transition-state theory on r2SCAN+rVV10 predicts that tricarbonyl(2,3-dimethylbutadiene)ruthenium adsorbed on Cl-capped silicon (100)-(2×1) surface, one Cl on each atom of the dimers (cell footprint 1.18 nm², gas pressure set to 10 Pa) (remark: not checked against measurements) has a log10 θeq of the intact molecule at 250 °C, neglecting reactions of -9.6. r2SCAN predicts that an O atom (bonded to 1 Ga and 2 Zn at 1.81 to 1.95 Å) in amorphous InGaZnO4 of low density (5.53 g/cm³) (defect-free, quenched sample 6) (remark: such values missed their lab check; a learned potential made the glass) has a ¹⁷O C_Q of 4.28 MHz and an asymmetry parameter η of the electric field gradient tensor of 0.49. B2GP-PLYP-D3(BJ)//ωB97X-D3(BJ) gives gaseous MgH (name: magnesium monohydride) (remark: not checked against measurements) a VIE of 6.99 eV, an adiabatic IE of 6.97 eV, an electron affinity at the fixed neutral geometry of 0.64 eV, an EA (adiabatic) of 0.71 eV and an anion VDE of 0.76 eV. CCSD(T)//ωB97X-D3(BJ) gives H-atom loss on electron ionization of gaseous TeHBr (products: TeBr⁺ + H + 2 e⁻) (remark: not checked against measurements) a thermodynamic energy threshold E_thr at 0 K of 11.23 eV. G₀W₀@r2SCAN + r2SCAN+rVV10 relaxation energies gives a Sn substitutional on P in ordered InAs₀.₂₅P₀.₇₅ [P4̄3m] (atomically ordered alloy) (remark: not converged with the cell's size; not checked against measurements) a (0/−1) level relative to the valence band maximum of 0.49 eV. r2SCAN gives an O atom (bonded to 2 In, 1 Ga and 1 Zn; to 2 In and 1 Zn without the defect; 2.94 Å from the defect) at an O vacancy holding one H (charge -1; as H on metal; the missing O was bonded to 3 In; nearest metals In at 2.1 Å, In at 2.1 Å, In at 2.2 Å, Ga at 3.3 Å and In at 3.3 Å) in amorphous mixed oxide of indium, gallium and zinc in the atomic proportions 2:1:2 (remark: not checked against measurements; a learned potential made the glass; metals trap two of the electrons, and in HSE06 such forms are almost never as stable as charge +1; without the cell's charged background, about 0.2 eV higher per unit of positive charge; with the core hole its sign may differ) an initial-state O 1s core-level binding energy shift relative to the O average in the defect-free film of -0.36 eV and an initial-state contribution to the O 1s binding energy shift, referenced to the same atom with no defect present of 0.22 eV. scalar-relativistic r2SCAN gives a pair of neutral Na and In atoms in vacuum (lowest-lying state found, taken as positive with the positive pole at In) a μ(R = 1.1 Å) of -3.48 D, a μ(R = 1.2 Å) of -3.60 D, a μ(R = 1.3 Å) of -3.75 D, a μ(R = 1.4 Å) of -3.89 D, a μ(R = 1.5 Å) of -4.01 D and a μ(R = 1.6 Å) of -4.13 D. RPBE ΔSCF on r2SCAN+rVV10 geometries predicts that a Ge atom (in Br2Ge; bonded to 2 Br, and to 3 Cu of the surface) of reacted GeBr4 (split into Br2Ge (on Cu) and 2 × Br (on Cu)) on clean Cu(111) (adsorption density 1.14 nm⁻²) (remark: its lab check passed, but had no case like this; a 3p hole stands in for the 3d one; other products may be lower) has a Ge 3d5/2 BE (vs. EF, one-point calibration to experiment) of 29.66 eV. HISS predicts that a P substitutional on O in monoclinic HfO₂ (O site surrounded by 3 Hf atoms averaging 2.08 Å away, m_tot(q = +2) = 1 μB, m_tot(q = +1) = 0 μB, q = +1 not in its ground-state configuration) (remark: it has rearranged away from the named sites; one charge is never the lowest (negative U); such barriers missed their lab check, and real ones can be far lower) has a classical barrier to electron trapping by the defect in charge state +2, from configuration-coordinate curves of 1.39 eV and a Marcus barrier for electron capture in charge state +2 of 1.29 eV. ωB97M-V with measured sublimation enthalpies and rev-vdW-DF2's formation energy of the solid gives the reaction 3 MoH2Cp2(g) + SiH3CH3(g) → Mo3Si(s) + 31/5 CpH(g) + 12/5 H2(g) (remark: this method missed its lab check) an enthalpy change of the reaction at 298 K of -1.63 eV. harmonic transition-state theory on optB88-vdW//rev-vdW-DF2 gives the bond scission of adsorbed BH₃ that gives BH₂* and H* on tungsten (110) (remark: the same calculation in rev-vdW-DF2 missed its lab check on barriers) a base-10 logarithm of the forward reaction rate constant in s⁻¹ at 200 °C of 9.8, a base-10 logarithm of the forward reaction rate constant in s⁻¹ at 300 °C of 10.5, a base-10 logarithm of the forward reaction rate constant in s⁻¹ at 400 °C of 11.0, a log10 of the site-normalized backward rate constant in s⁻¹ at unit coverages, 300 °C of 7.7 and a log10 γ at 300 °C, γ = reaction probability per gas-surface collision of 0.0. harmonic transition-state theory on r2SCAN+rVV10//rev-vdW-DF2 gives the reaction MoO2Cl2* → MoO2Cl* + Cl* on Si-terminated tetragonal MoSi2(112) precovered with 7.3 O per nm² (1.24 nm² cell) (remark: the same calculation in rev-vdW-DF2 missed its lab check on clean surfaces' barriers; the layer has a lower arrangement that the search missed; the surface itself rearranges; may include a further rebuilding of the surface; may be too fast, as any rise to the separated fragments isn't counted) a log10 of the reactive sticking probability at 300 °C, assuming no blocking by the layer of 0.0. a collision-limit estimate on ωB97M-V//PBE0-D3(BJ) gives the gas-phase reaction ZnMe2(NH3) → ZnMe2 + NH3 (remark: not checked against measurements) an upper limit of log10 k∞ (k∞ in s⁻¹) at 200 °C of 12.3, an upper limit of log10 k∞ (k∞ in s⁻¹) at 300 °C of 12.8 and an upper limit of log10 k∞ (k∞ in s⁻¹) at 400 °C of 13.1. PBE0-D3(BJ) predicts that the gas-phase reaction Cr(triaz)3 → Cr(triaz)2 + triaz (triaz: 1,3-diisopropyltriazenido) has a minimum Cr-N distance to the leaving ligand in the reactant of 2.035 Å, an upper end of the range of Cr–N distances to the leaving ligand in the optimized reactant structure of 2.038 Å, a total Wiberg-Mayer bond order to the leaving ligand of 0.87, a QTAIM charge of the leaving ligand in the reactant of -0.60 e and a ΔE_elec for dissociation into unrelaxed fragments of 410 kJ/mol. r2SCAN-D4/SMD//B3LYP-D4 gives the aqueous cleavage of the Si-N bond of Si(NH2)2F-NHSiH3 (a cluster model of silicon nitride) by water (helped by H2SO4) (3 further explicit waters, etchant at 1 mol/L, its parts already together, associative path) (remark: this method missed its lab check) a free energy of the adduct INT4 relative to the isolated reactants at 25 °C of -69.2 kJ/mol, a free energy of TS5 (2 H transfers) relative to isolated reactants at 25 °C of -64.0 kJ/mol, a relative free energy ΔG of the adduct IM5 at 25 °C (separated reactants taken as zero) of -113.7 kJ/mol, a Gibbs energy ΔG of transition state 6 (silicon–oxygen bond cleavage) at 25 °C referenced to the reactants at infinite separation of -43.9 kJ/mol, a Gibbs energy at 25 °C of the sixth reaction intermediate (adduct) minus that of the separated reactants of -59.6 kJ/mol and a Gibbs energy of the seventh transition state relative to the separated reactants (Si-O forms, 25 °C) of -43.4 kJ/mol. HSE06 on r2SCAN+rVV10 geometries predicts that antipolar orthorhombic (Pbca) Hf0.5Zr0.5O2 with Ge on 6.25% of the cation sites (clamped to the polar phase's (001) plane at -1% biaxial strain, in its own lowest orientation, one quasi-random Hf15Zr15Ge2O64 cell) (remark: not checked against measurements) has a calculated band gap (counting any defect levels) of 5.14 eV.